Simulation summary

| compound | space group | case | theory | remark | result |
|---|---|---|---|---|---|
| a 5-atom Zn cluster on bare Ge(100), with buckled dimers (p(2×2)) | - | lowest form found, unreacted with the surface | r2SCAN+rVV10 | this method missed its lab check | average adatom–adatom binding energy per atom of the cluster, isolated-adatom reference (positive = attractive) 0.28 eV; formation energy per atom with respect to bulk metal 0.15 eV; mean adsorption energy per atom relative to free atoms (positive = exothermic) 1.53 eV; energy to split into supported clusters of 3 and 2 atoms 0.47 eV |
| monoclinic ZrO2 | - | C atom occupying an O lattice site complexed with a Ca atom occupying a Zr lattice site (CO–CaZr), charge -1, spin 1/2, on the O site with 3 Zr at a mean 2.09 Å, about C1 symmetry, nucleus: Zr with 7 O at 2.05 to 2.27 Å, 3.13 Å from the atom with the most spin | HSE | the isotropic part is numerically unsure by about 3 MHz; the isotropic part lacks core polarization | ⁹¹Zr principal hyperfine coupling constant of smallest magnitude -13.6 MHz; zirconium-91 principal hyperfine coupling (intermediate in magnitude) -14.3 MHz; ⁹¹Zr principal hyperfine coupling constant of largest magnitude -20.2 MHz |
| rutile GeO2 | P4_2/mnm | Ni atom occupying a Ge lattice site (NiGe), charge -1, spin 1/2, about D2h symmetry, nucleus: O with 2 Ge at 1.81 Å and 1 Ni at 2.00 Å, 2.0 Å from the atom with the most spin, mean of 2 alike | HSE | - | integrated p spin density inside the atomic PAW sphere 0.052 electrons |
| reaction Ru(acac)2(CO)2* → Ru(acac)(CO)2* + acac* on Al-terminated RuAl(100) precovered with 2.5 CH3 per nm² | - | 1.61 nm² cell, acac: acetylacetonate | rev-vdW-DF2 | this method missed its lab check on clean surfaces' barriers; the clean surface was searched harder than the layer; it binds differently on the clean surface | ΔETS relative to the clean surface (gas-phase reference for both) 0.08 eV |